First-principles data

formula & case & method & remark & energy required to break the bond at T = 0 K [eV] \\
\hline
gas-phase dissociation Ti(NH2)(NMe2)2 → Ti(NMe2)2 + NH2 & - & PBE0-D3(BJ)//ωB97X-D3(BJ) & not checked against measurements & 3.98 \\
the gas-phase dissociation ZnCl(OiPr) → Zn(OiPr) + Cl & - & PBE0-D3(BJ)//ωB97X-D3(BJ) & not checked against measurements & 4.42 \\
gas-phase dissociation IrMeF → IrF + CH3 & - & CCSD(T)//ωB97X-D3(BJ) & not checked against measurements; includes a large, rough spin-orbit shift; a ground state's spin is unsure & 2.90 \\
gas-phase dissociation NiCpF → NiF + Cp & - & r2SCAN-D4//ωB97X-D3(BJ) & not checked against measurements; an electronic state is unsure & 3.90 \\
gas-phase dissociation ZnMe(SiH3) → ZnMe + SiH3 & - & B2GP-PLYP-D3(BJ)//ωB97X-D3(BJ) & not checked against measurements & 2.92 \\
gas-phase dissociation HfCl2(NMe2)2 → HfCl(NMe2)2 + Cl & - & PBE0-D3(BJ)//ωB97X-D3(BJ) & not checked against measurements & 5.41 \\
gas-phase dissociation GeHMeCl → GeMeCl + H & - & ωB97M-V//ωB97X-D3(BJ) & not checked against measurements & 1.77 \\
the gas-phase dissociation Ir(OAc)2 → Ir(OAc) + OAc & - & B2GP-PLYP-D3(BJ)//ωB97X-D3(BJ) & not checked against measurements; a ground state's spin is unsure & 5.09 \\
gas-phase dissociation BuPO3H2 → CH3CH2CH2CH2PO2OH + H & parent molecule: butylphosphonic acid & B2GP-PLYP-D3(BJ)//ωB97X-D3(BJ) & not checked against measurements & 4.78 \\
O atom loss from gaseous NbO(OH)3 to form Nb(OH)3 & - & PBE0-D3(BJ)//ωB97X-D3(BJ) & not checked against measurements; a ground state's spin is unsure & 7.86 \\
dissociation of gaseous W(PF3)3 into W(PF3)2 and PF3 & - & B2GP-PLYP-D3(BJ)//ωB97X-D3(BJ) & not checked against measurements & 3.19 \\
dissociation of gaseous RuCl(CO)3 into RuCl(CO)2 and CO & - & PBE0-D3(BJ)//ωB97X-D3(BJ) & not checked against measurements & 1.27 \\